DFT results

- Ru (0001), bare, reaction Ru(acac)2(CO)2 → Ru(acac)(CO)2* + acac* (Ru(acac)2(CO)2 = bis(acetylacetonato)dicarbonylruthenium) at a full inhibitor layer of (dimethylamino)trimethylsilane (bound by SiMe3(NMe2) → SiC5H14N* + ½ H2; 1.9 per nm²), cell footprint 1.57 nm², gas pressure set to 10 Pa: transition-state theory on rev-vdW-DF2//r2SCAN+rVV10 (remark: not checked against measurements; from a constrained structure, not a true saddle; the inhibitors move aside, over an unknown barrier; the product can fall back, so it assumes a further step that takes 1 s; with estimated vibrations) log10 of the site-normalized net reaction rate in s⁻¹ at 150 °C, with competing channels neglected -12.8, log10 of the site-normalized net reaction rate in s⁻¹ at 250 °C, with competing channels neglected -13.3, log10 of the site-normalized net reaction rate in s⁻¹ at 350 °C, with competing channels neglected -13.7
- initially bare amorphous Al2O3, after adsorbing 2.7 HF per nm², reaction HF(g) → HF(surface, split or whole), 1.11 nm² cell: r2SCAN+rVV10 (remark: not checked against measurements; a rebuilt layer, which a real surface needn't reach; one patch of a glass that a learned potential made) mean ΔE_rxn from zero up to this coverage -2.38 eV, mean reaction energy between 0.9 nm⁻² and this coverage -2.17 eV
- NbSi2 (space group P6_222, #180), freestanding 0.45-nm-diameter nanowire oriented along the [10-10] direction, wire stoichiometry Nb3Si6, 9 atoms in the 1D unit cell, temperature 300 K, axial current flow: PBEsol + non-self-consistent spin-orbit coupling on rescaled r2SCAN geometries (remark: not checked against measurements; partly reconstructed from the ideal cut; very sensitive to the Fermi level) ballistic conductance at -0.2 eV relative to the Fermi level 1.86 G₀, ballistic conductance at -0.1 eV relative to the Fermi level 2.31 G₀, ballistic conductance at +0.1 eV relative to the Fermi level 1.21 G₀, ballistic conductance at +0.2 eV relative to the Fermi level 1.65 G₀
- gas-phase reaction SeH(OiPr) → SeH(OH) + propene: ωB97M(2)//PBE0-D3(BJ) (remark: not checked against measurements) ΔH^‡(298 K), single step 237.9 kJ/mol